Calculated properties

Formula, Case, Theory, Remark, log10 of the rate coefficient in s⁻¹ for crossing the barrier out of the adsorbed state at 400 °C, log10 of the rate coefficient in s⁻¹ for crossing the barrier out of the adsorbed state at 600 °C, log10 of the rate coefficient in s⁻¹ for crossing the barrier out of the adsorbed state at 800 °C, log10 of the rate coefficient in s⁻¹ for crossing the barrier out of the adsorbed state at 1000 °C
otherwise Cl-covered Si(001) with a (2×1) reconstruction, "reaction PH2C(CH3)3(g) → PHC(CH3)3* + H* (dissociative adsorption) at the two atoms of one dimer (bare Si and bare Si), A = 2.36 nm² per surface cell", transition-state theory on HSE06-D3(BJ)//r2SCAN+rVV10, r2SCAN+rVV10 missed its lab check on barriers, 5.9, 7.5, 8.6, 9.3